Calculated properties

InTaCl6 (R-3m) was studied in r2SCAN+rVV10, where its basal-plane hole effective mass equals 4.8 mₑ and its hole effective mass along c equals 0.42 mₑ. Within r2SCAN+U+rVV10, HgInVCl6 (C2) is found to have a hole effective mass m_h* at 5° from the (001) normal of 1.4 mₑ, a hole effective mass at 5° from the a axis of 5.5 mₑ and a hole effective mass along b of 8.0 mₑ.